crystal & system & method & calculated electronic bandgap at the Gamma point (periodic sheet, 80 atoms) [eV] \\
\hline
one Ne atom on free-standing monolayer 1H-MoS2 with one Mo vacancy & in its well within the opening & HSE06-D3(BJ) on r2SCAN+rVV10 geometries & 1.10 \\